Simulation summary

Compound  Symmetry  Functional  Result
RbScSe2  C2/c  r²SCAN+rVV10  volume per atom 33.1 Å^3/atom
monoclinic Na2Cu2TiS4  Cm  DFT (PBE)  volume per atom 20.9 Å^3/atom
triclinic Na2ZrGe2O7  P-1  HSE06 hybrid DFT  volume per atom 13.5 Å^3/atom
orthorhombic KHg(CN)3  Cmcm  r²SCAN+rVV10  formation enthalpy 0.20 eV/atom